Simulation summary

Crystal & Space group & System & Functional & Bader charge of the Ce atom in charge state +2 [e] & Bader charge of the Ce atom in charge state +1 [e] \\
\hline
Aurivillius-phase SrBi2Ta2O9 & Cmc21 & Ce on Sr's site & DFT-r2SCAN & 2.41 & 2.17 \\